Computed values

At the ωB97M-V//r2SCAN+rVV10 level, the reaction O-H* + (O)2Zr(C5H5)(NMe2)* → (O)3Zr(C5H5)* + HNMe2 (later ligand exchange; following O-H* + ZrCp(NMe2)3 → O-Zr(C5H5)(NMe2)2* + HNMe2 and then O-H* + O-Zr(C5H5)(NMe2)2* → (O)2Zr(C5H5)(NMe2)* + HNMe2; the grafted Zr is bonded to two O of the surface) on amorphous SiO$_{2}$ surface with an OH density of 4.1 nm⁻² (slab model with a 1.45 nm² lateral cell) (remark: r2SCAN+rVV10 missed its lab check on barriers; may be largely strain; one patch of a glass that a learned potential made) shows an energy barrier of 0.30 eV, an activation energy of the reverse reaction starting from the adsorbed products of 0.75 eV and an energetic span of the reaction path, desorption included (largest rise from any state to a later one) of 0.61 eV.
According to r2SCAN+rVV10, the reaction BH3(g) → BH2* + H* (dissociative adsorption) at the two atoms of one dimer (bare Si and bare Si) on clean Si(001)-(2×1) surface, ε$_{xx}$ = ε$_{yy}$ = −3.0% (slab model with a 2.22 nm² lateral cell) (remark: this method missed its lab check on barriers) has an E$_{a}$ (relative to the adsorbed state) of 0.08 eV, a transition-state energy relative to the separated reactants of -2.04 eV and a reverse activation energy of 0.04 eV.